{"compound": "Rb2WClI2Br3", "space_group": "Fmm2", "system": "+1% uniaxial strain along [100], other dimensions held", "method": "HSE06 hybrid DFT", "remark": "doubtful", "computed E_gap [eV]": 0.3}